* LiYSe₂ (P4/mmm, no. 123): vdW-DF3-opt1 volume per atom 22 Å3/atom
* CaInAlGe₂ (P3m1, no. 156): WC enthalpy of formation -0.3 eV/atom